Formula, Symmetry, System, Method, Result
Mg6SSeTe4, P3m1, strained +1.12% in shear between [0001] and [11-20], HSE06 hybrid DFT, average distance from each atom to its closest neighbor 2.655 Å; minimum first-shell distance around Se 2.563 Å; maximum first-shell bond length around selenium 2.643 Å
IrCo2Ni2Si10, R3m, at a pressure of 3 GPa, HSE06 hybrid DFT, average DOS within approximately ±0.4 eV of the Fermi level 0.166 states/eV per atom
Cd3ZnS3Te, P3m1, at 4 GPa, r²SCAN0, calculated energy band gap 1.62 eV
Au, Fm-3m, -0.75% biaxial strain in the (111) plane, PET-OMAD-S (machine-learned potential), elastic strain energy 0.720 meV per atom; avg. in-plane stress (+ = tension) -0.948 GPa
Cu4Zn2SiGeS8, Amm2, -, GGA-PBEsol, m_h* (harmonic average over directions) 0.371 mₑ
Cr2S3Se, P3m1, -0.5% biaxial strain in the (0001) plane, HSE12, calculated energy band gap 0.89 eV
MnNi5Cu6, Immm, -, SOGGA11, calculated energy band gap 0.00 eV
In5N3P2, R3m, -, MACE-MPA-0 (machine-learned potential), cell volume per atom 19.9 Å^3/atom
TlGaF6, R-3, -, GGA-PBEsol, Voigt–Reuss–Hill shear modulus 23.70 GPa; VRH-averaged elastic modulus E 55.74 GPa; elastic tensor component C11 52.53 GPa; elastic tensor component C12 -1.51 GPa; elastic tensor component C13 27.37 GPa
Mn2Ir3Ge, P-3m1, at a pressure of 6 GPa, MACE-MPA-0 (machine-learned potential), elastic tensor component C44 55.70 GPa; isotropic Poisson ratio (VRH) 0.404; v_L (polycrystal) 4.807 km/s; S-wave velocity of the polycrystalline material 1.929 km/s; elastic-constant Debye temperature T_D 271.3 K
LaAuO2, Pnnm, +0.5% biaxial strain in the (010) plane, optB88-vdW, elastic strain energy 0.464 meV per atom; avg. in-plane stress (+ = tension) 0.859 GPa
MgZn2Te3, P-3m1, -, r2SCAN meta-GGA, enthalpy of formation -0.46 eV/atom